DFT results

crystal	space group	observed	method	remark	result
Bi1 Co1 K3 Mg1 O6	C2, no. 5	-	hybrid DFT (HSE06)	-	crystal density 5.137 g cm⁻³; mean distance to the closest neighbouring atom 2.267 Å; a-axis length 5.572 Å; b lattice parameter 9.666 Å; unit cell dimension c 6.342 Å; angle between the a and c axes of the conventional cell 106.9 deg
Ba1 Ge1 Mn2 Pb1	Cmcm, no. 63	-	DFT (PBEsol)	not the ground state	crystal density 7.440 g cm⁻³; mean distance to the closest neighbouring atom 2.730 Å; a-axis length 6.505 Å; b lattice parameter 11.55 Å; unit cell dimension c 6.261 Å; average distance d<sub>avg</sub> from Ge to the 4 nearest atoms 2.466 Å
Ge1 Ir3 Mn3 Mo3 Si2	Imm2, no. 44	-	DFT (r2SCAN)	doubtful	crystal density 11.77 g cm⁻³; mean distance to the closest neighbouring atom 2.585 Å; a-axis length 4.254 Å; b lattice parameter 12.76 Å; unit cell dimension c 6.022 Å; average distance d<sub>avg</sub> from Si to the 8 nearest atoms 2.594 Å
Pt1 Se6 Sn1 Ti1	R3, no. 146	-	r2SCAN+D3(BJ)	-	crystal density 6.483 g cm⁻³; mean distance to the closest neighbouring atom 2.539 Å; a-axis length 6.400 Å; unit cell dimension c 18.10 Å; average distance d<sub>avg</sub> from Pt to the 6 nearest atoms 2.522 Å; average distance d<sub>avg</sub> from Ti to the 6 nearest atoms 2.584 Å
As1 Li2 Nb1 O6	R-3, no. 148	-	hybrid DFT (HSE06)	-	crystal density 4.873 g cm⁻³; mean distance to the closest neighbouring atom 1.867 Å; a-axis length 5.030 Å; unit cell dimension c 12.95 Å; mean bond length between the As site and its 6 nearest neighbours 1.820 Å
SrS	P63/mmc	SrS (NaCl type, Fm-3m): density 3.7 g/cm³	DFT (r2SCAN)	-	crystal density 3.556 g cm⁻³; mean distance to the closest neighbouring atom 3.038 Å; a-axis length 4.191 Å; unit cell dimension c 7.348 Å; mean bond length between the S site and its 6 nearest neighbours 3.038 Å
AgAlTe<sub>2</sub> (silver aluminum ditelluride)	P-4m2, no. 115	-	DFT (r2SCAN)	-	crystal density 5.272 g cm⁻³; mean distance to the closest neighbouring atom 2.686 Å; a-axis length 4.323 Å; unit cell dimension c 6.573 Å; mean bond length between the Al site and its 4 nearest neighbours 2.655 Å
Mg2HfZrPt4	P4/mmm	-	DFT (r2SCAN)	-	crystal density 13.30 g cm⁻³; mean distance to the closest neighbouring atom 2.808 Å; a-axis length 4.568 Å; unit cell dimension c 6.571 Å; mean bond length between the Pt site and its 8 nearest neighbours 2.814 Å
Zn2Al	P-3m1	-	DFT (r2SCAN)	-	crystal density 5.822 g cm⁻³; mean distance to the closest neighbouring atom 2.664 Å; a-axis length 2.864 Å; unit cell dimension c 6.336 Å; mean bond length between the Al site and its 12 nearest neighbours 2.782 Å
Mo4 Ru3 W1	I4/mmm, no. 139	-	DFT (r2SCAN)	-	crystal density 12.01 g cm⁻³; mean distance to the closest neighbouring atom 2.653 Å; a-axis length 4.499 Å; unit cell dimension c 11.89 Å; mean bond length between the Mo site and its 8 nearest neighbours 2.697 Å
ZrVAl2	I4/mmm	-	DFT (r2SCAN)	-	crystal density 4.880 g cm⁻³; mean distance to the closest neighbouring atom 2.856 Å; a-axis length 4.039 Å; unit cell dimension c 8.181 Å; mean bond length between the Zr site and its 12 nearest neighbours 2.868 Å